Sb_Sn (site 3 of 4) in La3Ru2Sn7 in P2/m (1 in 14) was studied in rev-vdW-DF2, where its DOS near EF (about ±0.4 eV) equals 0.583 states/eV per atom.

Within hybrid DFT (HSE06), GaRuY in P-6m2 is found to have a DOS near EF (about ±0.4 eV) of 0.493 states/eV per atom.

Re substituting for Pt in L12 TiPt3 in Pm-3m (1 in 24) was studied in DFT (r2SCAN), where its DOS near EF (about ±0.4 eV) equals 0.454 states/eV per atom.

Neutral La_i in LaMg2Zn4 in I4/mmm (28-atom cell) was studied in hybrid DFT (HSE06), where its DOS near EF (about ±0.4 eV) equals 0.386 states/eV per atom.

Cu_Zn in OTi3Zn2 in P4132 (1 in 8) was studied in DFT (LDA), where its DOS near EF (about ±0.4 eV) equals 0.859 states/eV per atom.

Within DFT-PBEsol, Ge2Si7Sn3 in Cm (remark: doubtful: the average over energy may be far from the value at the Fermi level itself, and can even change the other way) is found to have a DOS near EF (about ±0.4 eV) of 0.143 states/eV per atom.

A neutral Au vacancy (site 2 of 3) in Sr2Au4CuSi3 in P-4m2 (30-atom cell) was studied in DFT-PBEsol, where its DOS near EF (about ±0.4 eV) equals 0.381 states/eV per atom.

Within DFT (r2SCAN), neutral Pd_Al in AlMg5Pd in P4/mmm (56-atom cell) is found to have a DOS near EF (about ±0.4 eV) of 0.344 states/eV per atom.

Mn_Cu in L12 AuCu3 (1 in 24) was studied in DFT (r2SCAN), where its DOS near EF (about ±0.4 eV) equals 0.301 states/eV per atom, its spin polarization P close to the Fermi level equals -5.12 %, its cell spin magnetic moment equals 4.394 Bohr magnetons and its maximum local spin moment equals 4.174 Bohr magnetons.

Within DFT (r2SCAN), In_Ru in IrMoRuW in Pmmm (1 in 8) is found to have a DOS near EF (about ±0.4 eV) of 0.645 states/eV per atom.

Within DFT (r2SCAN), Ti_V in SV in P-6m2 (1 in 18) is found to have a DOS near EF (about ±0.4 eV) of 0.697 states/eV per atom.

Within rVV10, Ge2Sc2Te5 in R3m is found to have a DOS near EF (about ±0.4 eV) of 0.230 states/eV per atom.